First-principles data

| Formula | Symmetry | Case | Method | Mean lattice thermal conductivity at 300 K by the Boltzmann equation in HSE06 [W/(m K)] | Lattice thermal conductivity in its worst direction at 300 K by the Boltzmann equation in HSE06 [W/(m K)] | Ratio of the best direction's lattice thermal conductivity to the worst's at 300 K by the Boltzmann equation in HSE06 | Mean width of the phonons, as a share of their frequency, at 300 K by the Boltzmann equation in HSE06 [%] | Share of the lattice thermal conductivity that is tunnelling between modes at 300 K by the Boltzmann equation in HSE06 [%] |
|---|---|---|---|---|---|---|---|---|
| PtSnO4 | Cmmm | temperature: 300 | Boltzmann equation in the hybrid HSE06 | 55.69 | 35.40 | 2.58 | 0.52 | 0.29 |